Computed values

At the optB88-vdW//PBE0-D3(BJ) level, the gas-phase reaction CoO → Co + O (remark: not checked against measurements) shows a molar reaction enthalpy at 298 K of 475.2 kJ mol⁻¹.